First-principles data

compound & space group & functional & result \\
\hline
LiInI & C2/m & r2SCAN+rVV10 & lowest plasma energy E_p over electric-field directions 0.04 eV; solar absorptance α_s (flat surface) 36 %; negative of the ratio of the real to the imaginary part of the permittivity at 633 nm 1.51; reflectance (633 nm) 66 %; variation of reflectance R with polarisation at 633 nm 64 points; luminous transmittance in daylight (10 nm film) 81 % \\
HfSe & P63/mmc & PBE & calculated bandgap 0.00 eV \\
monoclinic Sn2Sr3GeTe6 & Pm & rev-vdW-DF2 & energy gain from the polar distortion 13.5 meV atom⁻¹; energy barrier for polarization reversal 13.5 meV atom⁻¹ \\
cubic Pt6Li5P6 & Im-3m & PBEsol & E_form -0.69 eV per atom \\